Simulation summary

TM run on PdPtNi2Ge2 (space group No. 99), Au substitutional on Pd (AuPd), 1 out of 4 finished: average DOS within approximately ±0.4 eV of the Fermi level = 0.297 states/eV per atom
GGA-PBEsol run on Fe6In2Sn3Pb (space group Imm2) (remark: not the ground state) finished: magnetic moment per atom = 0.88 μB/atom